At the r2SCAN meta-GGA level, tetragonal gold thallium telluride (AuTlTe2) in I-4m2 shows a formation energy of -0.03 eV/atom.

At the PBE+U level, orthorhombic K2MnC2O6 in Fdd2 shows a formation energy of -2.09 eV/atom.